Computed values

triclinic Cu3AgHg2Si2S8 (P1) by PET-OMat-S (machine-learned potential) => cell volume per atom 20.4 Å^3/atom